First-principles data

rev-vdW-DF2 gives the (110) surface of orthorhombic titanium(II) selenide (TiSe) (Pnma) (9.0 Å slab) a mean density of states in a window of roughly ±0.2 eV centred on E_F of 0.998 states/eV per atom.
r2SCAN+SOC predicts that orthorhombic Sr2MgGa3Al4 (C222) has a mean density of states in a window of roughly ±0.4 eV centred on E_F of 0.240 states/eV per atom.
DFT (r2SCAN) predicts that a (11-20)-oriented rhombohedral RuCoNi2 surface (R-3m) (3.8 Å slab) has a net spin moment of 1.25 μB/atom.
revTPSS predicts that neutral V_Cd (site 3 of 3) in monoclinic Mg2Cd5HgTe8 (Cm) (32-atom simulation cell) has a calculated largest energy gap near the Fermi level of 1.081 eV and a calculated highest occupied to lowest unoccupied eigenvalue gap of 0.000 eV.
vdW-DF2 gives a (101)-oriented tetragonal Ba3Mg2Zn surface (P4/mmm) (11.7 Å slab) a mean density of states in a window of roughly ±0.2 eV centred on E_F of 1.054 states/eV per atom.
r2SCAN+rVV10 predicts that the (11-20) surface of LaRuCo2 (R3m) (6.2 Å film) has an electron work function of 3.62 eV.
DFT (PBEsol) gives In_Ga in rhombohedral Zr2GaC (R3m) (substitution level 1/7) a mean density of states in a window of roughly ±0.4 eV centred on E_F of 0.447 states/eV per atom.
optB88-vdW predicts that neutral Va_Tl in cubic AgTlVF6 (F-43m) (36-atom simulation cell) has a mean density of states in a window of roughly ±0.4 eV centred on E_F of 0.486 states/eV per atom, a spin polarization P close to the Fermi level of 96.61 %, a total magnetization of the cell of 3 Bohr magnetons and a maximum local spin moment of 0.733 Bohr magnetons.
DFT (r2SCAN) predicts that Ta4Cr3 (P6/mmm) has a mean density of states in a window of roughly ±0.4 eV centred on E_F of 0.762 states/eV per atom.
MACE-MPA-0 (machine-learned potential) predicts that monoclinic TlIn2N3O6 (C2) (remark: doubtful: it relaxed to a cell whose proportions differ from the given one's by over 8%) has a θ_D^el of 122.9 K.
DFT (PBEsol) gives tetragonal SrZn2P2 (I4/mmm) an incompressibility of 64 GPa.
DFT (PBEsol) predicts that a (11-20)-oriented rhombohedral MgSc4PdCu2 surface (R-3m) (4.7 Å slab) has a surface energy γ of 1.24 J/m².
r2SCAN+D3(BJ)+SOC predicts that the (010) surface of Zr3Ti2N5 (Immm) (4.4 Å film) (remark: doubtful) has a mean density of states in a window of roughly ±0.2 eV centred on E_F of 0.453 states/eV per atom.
hybrid DFT (HSE06) predicts that neutral Au_S in cubic Mn2AuS4 (Fd-3m) (28-atom simulation cell) has a mean density of states in a window of roughly ±0.4 eV centred on E_F of 0.239 states/eV per atom, a spin polarization P close to the Fermi level of 97.51 %, a total magnetization of the cell of 29 Bohr magnetons and a maximum local spin moment of 3.741 Bohr magnetons.
DFT (r2SCAN) predicts that monoclinic Li2BaSrP2 (C2/m) has an average volume per atom of 24.0 A^3/atom.
HSE12s gives the (110) surface of YHfCu4 (P4/mmm) (9.4 Å film) a calculated band-gap energy of 0.00 eV.